DFT results

r2SCAN meta-GGA gives Ag4SiCO6 (space group Pm) an average distance from C to its 3 nearest neighbors of 1.292 Å and an average distance from Si to its 3 nearest neighbors of 1.645 Å.